According to r2SCAN+rVV10 with HSE06 band edges, the W5Si3(101)/MgTi2O5(001) interface (remark: this method failed a lab check: a barrier's change between two metals on one substrate) has an electron injection barrier of 0.66 eV and a hole injection barrier of 3.79 eV.

At the r2SCAN+rVV10 level, a hexagonal NbN(10-10)/SiC2N4(100) stack shows a shortest distance across the interface of 1.76 Å and an interfacial dipole of -1.72 eV.

According to r2SCAN with HSE06 band edges, the Lu3Si5–Si(001) interface, with Li segregation (remark: this method failed its lab check) has an electron injection barrier of 0.05 eV and a hole injection barrier of 1.07 eV.

At the HSE06 with spin–orbit coupling level, the interface of AlAs with AlP0.75As0.25 on a (001) GaAs substrate shows an electron barrier from the first layer into the second layer of -0.348 eV, a hole barrier from the first layer into the second layer of 0.247 eV, a computed band gap E_g of the first layer of 1.971 eV and a computed band gap E_g of the second layer of 1.870 eV.

At the r²SCAN level, crystalline PdW on amorphous ZrO2 with 2 O/nm² between them (remark: a learned potential made the glass; this method failed its lab check) shows a gate electrode EWF of 4.298 eV.

At the r²SCAN level, the a-ZrO2–largely disordered NiTl interface, interfacial oxygen 4.5 nm⁻² (remark: a learned potential made the glass; this method failed its lab check) shows a gate electrode EWF of 4.758 eV.

According to r2SCAN+rVV10, a ferroelectric orthorhombic HfO2(110)/GaAs(110) stack has a separation work of 0.91 J/m², a shortest distance across the interface of 1.79 Å and an interfacial dipole of -1.02 eV.

According to a dielectric-dependent hybrid with spin–orbit coupling, β-AlGaO3/β-AlIn0.25Ga0.75O3 on β-AlIn0.25Ga0.75O3(001) (remark: this method failed a lab check: barrier for holes) has a hole barrier from the first layer into the second layer of 0.041 eV.

According to r2SCAN+rVV10 with HSE06 band edges, the MgPd(111)/K2Te(111) interface (remark: this method failed a lab check: a barrier's change between two metals on one substrate) has an electron injection barrier of 0.43 eV and a hole injection barrier of 2.35 eV.

According to HSE, Hf segregated at the SiO2/Si(001) interface on the Si site, graded interface model (2D concentration of 1.69×10¹⁴ atoms per cm²) (remark: a nearly equal site gives another shift; an idealized interface; this method failed its lab check) has a solute segregation energy ΔE_seg referenced to a bulk-like site in Si of -3.74 eV and a dopant-induced potential step at the SiO2/Si interface (positive when SiO2 bands rise relative to Si) of 0.41 eV.

According to r2SCAN+rVV10, a Ca(100)/AlInN2(100) [wurtzite (11-20)] stack has a shortest distance across the interface of 2.17 Å and an interfacial dipole of -1.72 eV.

At the HSE level, P-4m2 InGaAs2(112) [zincblende (110)] on I-42d AgInS2(110), fit 2 (remark: not checked against measurements) shows a hole barrier from the film into the substrate of 0.94 eV and an electron barrier from the substrate into the film of 0.07 eV.

At the r2SCAN with HSE06 band edges level, the W–InAlP2(001) interface (remark: this method failed a lab check: a barrier's change between two contacts on one III–V crystal; this method failed a lab check: a barrier's change between two nitrides or other such compounds on Si or Ge) shows an electron injection barrier of 1.13 eV and a hole injection barrier of 1.11 eV.

According to r2SCAN with HSE06 band edges, the Pt2Ge–β-Ga2O3(100) interface (remark: this method failed its lab check) has an electron injection barrier of 0.83 eV and a hole injection barrier of 3.36 eV.

According to r2SCAN+rVV10, a Pt3Si(10-1)/Mg2NF(101) stack (remark: this method failed a lab check: work of separation) has a separation work of 1.54 J/m².

At the r2SCAN with hybrid band edges level, a-Hf0.7Y0.3O1.35N0.34 on top of GaN (remark: a learned potential made the glass; this method failed a lab check: barrier for electrons) shows an electron injection barrier of 1.152 eV.

At the r2SCAN with HSE06 band edges level, the Nb3Os–H-terminated diamond(110) interface (remark: this method failed its lab check) shows an electron injection barrier of 4.70 eV and a hole injection barrier of 0.59 eV.

At the r²SCAN level, the ZrTe3–InGaAs2(001) interface shows an interface energy per unit area of 0.39 J/m².

According to r2SCAN+rVV10 with dielectric-dependent hybrid r2SCAN band edges, F-43m AlP(110) on F-43m SiGe(110), fit 2 (remark: this method missed its lab check) has a hole barrier from the film into the substrate of -1.61 eV and an electron barrier from the substrate into the film of -0.08 eV.

According to r2SCAN+rVV10, I4/mmm Y2BiO2(001) on Cmc21 Cs2Se3(010) (remark: this method failed a lab check: work of separation) has a separation work of 0.39 J/m².

At the r2SCAN+rVV10 level, Fm-3m HoS(100) on Pnma Sb2S3(100) shows a shortest distance across the interface of 2.67 Å and an interfacial dipole of -1.55 eV.

According to r2SCAN+rVV10 with HSE06 band edges, CsAu(110) with a RbLuSe2(10-14) overlayer has a hole barrier from the film into the substrate of -0.64 eV and an electron barrier from the substrate into the film of 0.95 eV.

At the r2SCAN with HSE06 band edges level, YIr on Ga2AsP(001) (remark: this method failed its lab check) shows an electron injection barrier of 0.61 eV and a hole injection barrier of 1.20 eV.

At the r2SCAN+rVV10 with HSE06 band edges level, Ir(111) on a ZrSiO4(100) (zircon type) substrate shows an electron injection barrier of 2.54 eV.

At the a dielectric-dependent hybrid with spin–orbit coupling level, the interface of KNb0.75Ta0.25O3 with Ca0.5Pb0.5Zr0.5Sn0.5O3 on a (001) Ca0.5Pb0.5Zr0.5Sn0.5O3 substrate shows a hole barrier from the first layer into the second layer of -0.638 eV, a computed band gap E_g of the first layer of 2.927 eV and a computed band gap E_g of the second layer of 4.423 eV.

According to r2SCAN+rVV10 with HSE06 band edges, monolayer MoTeSe stacked on monolayer MoSe2 has an electron barrier from the bottom layer into the top layer of -0.333 eV.

According to r2SCAN+rVV10, Ir(001) on a Nb2O5(100) (B-type pentoxide type) substrate has a metal–substrate distance of 1.59 Å.

At the r2SCAN+rVV10 level, a La10Si8O3(10-10)/SnNb2O6(100) stack (remark: this method failed a lab check: work of separation) shows a separation work of 2.53 J/m².

At the r2SCAN+rVV10 with HSE06 band edges level, cubic GeTe(100) with a cubic GaN(110) overlayer shows a hole barrier from the film into the substrate of -2.37 eV and an electron barrier from the substrate into the film of 0.35 eV.

At the r2SCAN+rVV10 with dielectric-dependent hybrid r2SCAN band edges level, InGaP2(100) [zincblende (110)] with an AlInAs2(112) [zincblende (110)] overlayer, lattice match 3 (remark: not checked against measurements) shows a hole barrier from the film into the substrate of 0.23 eV and an electron barrier from the substrate into the film of -0.08 eV.

According to HSE, P in place of Ge at the interface of NiGe(212) on Ge(001) (1.55×10¹⁴ per cm²) (remark: the contact is strongly strained; the reference site may not be converged; an idealized interface; the same calculation in r2SCAN failed its lab check) has a solute segregation energy ΔE_seg referenced to a bulk-like site in Ge of -1.16 eV, an interfacial segregation energy relative to bulk NiGe of -0.23 eV and a site energy inside NiGe with respect to that inside Ge of -0.94 eV.

At the r²SCAN level, TiN on CdSe(000-1) shows an interface energy per unit area of 1.40 J/m².